Simulation summary

IrFeMg<sub>2</sub>Ge<sub>2</sub> (Ibam) was studied in r²SCAN, where its heat of formation equals -0.3 eV atom⁻¹. Al<sub>5</sub>InCa<sub>5</sub> (P-6m2) was studied in r²SCAN, where its heat of formation equals -0.4 eV atom⁻¹. Within r²SCAN, Zn<sub>2</sub>YP<sub>2</sub> (P-3m1) is found to have a heat of formation of -0.8 eV atom⁻¹. Within r²SCAN, VLiN<sub>2</sub> (I-42d) is found to have a heat of formation of -1.0 eV atom⁻¹. Al<sub>2</sub>Zn<sub>3</sub>Sr<sub>3</sub> (Cmcm) was studied in r²SCAN, where its heat of formation equals -0.2 eV atom⁻¹. Within r²SCAN, PdNi<sub>2</sub>Y<sub>2</sub> (Immm) is found to have a heat of formation of -0.5 eV atom⁻¹. Within r²SCAN, Pd3Cu2As (Cmmm) is found to have a heat of formation of -0.2 eV atom⁻¹. Within r²SCAN, Nb<sub>3</sub>ZrCa<sub>4</sub>N<sub>8</sub> (R-3m) is found to have a heat of formation of -1.5 eV atom⁻¹. PbMnPuO6 (P-31c) was studied in r²SCAN, where its heat of formation equals -2.1 eV atom⁻¹. Within r2SCAN+U+rVV10, FeSb<sub>2</sub>F<sub>12</sub> (P-1) is found to have a heat of formation of -2.5 eV atom⁻¹. Within r²SCAN, VScSr<sub>2</sub>O<sub>6</sub> (Fm-3m) is found to have a heat of formation of -3.2 eV atom⁻¹. NpPaK<sub>2</sub>O<sub>6</sub> (Fm-3m) was studied in r²SCAN, where its heat of formation equals -3.2 eV atom⁻¹. Within r2SCAN+U, KCuH<sub>2</sub>Se<sub>2</sub>O<sub>6</sub>Cl (P2/c) is found to have a heat of formation of -1.1 eV atom⁻¹. BiLa<sub>4</sub>AsTe<sub>2</sub> (P2/m) was studied in r2SCAN+rVV10, where its heat of formation equals -1.7 eV atom⁻¹. Au<sub>3</sub>IrNb<sub>12</sub> (Pmmm) was studied in r²SCAN, where its heat of formation equals -0.2 eV atom⁻¹. La2AlP3 (C2/c) was studied in r²SCAN, where its heat of formation equals -1.4 eV atom⁻¹.